DFT results

formula & symmetry & case & theory & remark & Sc 2p BE shift referenced to the scandium-on-zirconium defect with charge -1 [eV] \\
\hline
monoclinic ZrO2 & #14 & scandium substitutional on zirconium neighboring a hydrogen interstitial defect (Sc_Zr–H_i), charge 0, atom: Sc with 7 O at 2.10 to 2.21 Å and 1 H at 2.24 Å, part of the defect & PBEsol ΔSCF on r²SCAN geometries & such values missed their lab check, which had only other elements & 0.26 \\